{"compound": "Sr3Ga10TiO20", "space_group": "C2/m", "method": "r2SCAN+SOC", "VB spin splitting [meV]": 0.00, "spin-splitting parameter α of the valence band [eV Å]": 0.00, "conduction-band spin splitting Δ_c [meV]": 0.00, "conduction-band spin-splitting coefficient α [eV Å]": 0.00}
{"compound": "CO2 (carbon dioxide)", "space_group": "P4_2/mnm", "method": "r2SCAN+SOC", "VB spin splitting [meV]": 0.00, "spin-splitting parameter α of the valence band [eV Å]": 0.00, "conduction-band spin splitting Δ_c [meV]": 0.00, "conduction-band spin-splitting coefficient α [eV Å]": 0.00}
{"compound": "CsRbAg2HfSe4", "space_group": "P2", "method": "r2SCAN+SOC", "VB spin splitting [meV]": 15, "spin-splitting parameter α of the valence band [eV Å]": 0.08, "conduction-band spin splitting Δ_c [meV]": 0.00}
{"compound": "TiO2(B)", "space_group": "C2/m", "method": "r2SCAN+SOC", "VB spin splitting [meV]": 0.00, "spin-splitting parameter α of the valence band [eV Å]": 0.00, "conduction-band spin splitting Δ_c [meV]": 0.00, "conduction-band spin-splitting coefficient α [eV Å]": 0.00}
{"compound": "CsRb3P2O7", "space_group": "C2/m", "method": "r2SCAN+SOC", "VB spin splitting [meV]": 0.00, "spin-splitting parameter α of the valence band [eV Å]": 0.00, "conduction-band spin splitting Δ_c [meV]": 0.00, "conduction-band spin-splitting coefficient α [eV Å]": 0.00}
{"compound": "KNaLiPS4", "space_group": "I-4", "method": "r2SCAN+SOC", "VB spin splitting [meV]": 0.00, "conduction-band spin splitting Δ_c [meV]": 0.00}
{"compound": "K3HF2", "space_group": "Immm", "method": "r2SCAN+SOC", "VB spin splitting [meV]": 0.00, "spin-splitting parameter α of the valence band [eV Å]": 0.00, "conduction-band spin splitting Δ_c [meV]": 0.00, "conduction-band spin-splitting coefficient α [eV Å]": 0.00}
{"compound": "Sn2TeBr2", "space_group": "R-3m", "method": "r2SCAN+SOC", "VB spin splitting [meV]": 0.00, "spin-splitting parameter α of the valence band [eV Å]": 0.00, "conduction-band spin splitting Δ_c [meV]": 0.00, "conduction-band spin-splitting coefficient α [eV Å]": 0.00}
{"compound": "C5H10", "space_group": "P21/c", "method": "r2SCAN+SOC", "VB spin splitting [meV]": 0.00, "spin-splitting parameter α of the valence band [eV Å]": 0.00, "conduction-band spin splitting Δ_c [meV]": 0.00, "conduction-band spin-splitting coefficient α [eV Å]": 0.00}
{"compound": "ThIrSb", "space_group": "F-43m", "method": "r2SCAN+SOC", "VB spin splitting [meV]": 18, "conduction-band spin splitting Δ_c [meV]": 0.00}
{"compound": "Sr2AuP", "space_group": "P21/m", "method": "r2SCAN+SOC", "VB spin splitting [meV]": 0.00, "spin-splitting parameter α of the valence band [eV Å]": 0.00, "conduction-band spin splitting Δ_c [meV]": 0.00, "conduction-band spin-splitting coefficient α [eV Å]": 0.00}
{"compound": "NH4LiPO3F", "space_group": "P21/c", "method": "r2SCAN+SOC", "VB spin splitting [meV]": 0.00, "spin-splitting parameter α of the valence band [eV Å]": 0.00, "conduction-band spin splitting Δ_c [meV]": 0.00, "conduction-band spin-splitting coefficient α [eV Å]": 0.00}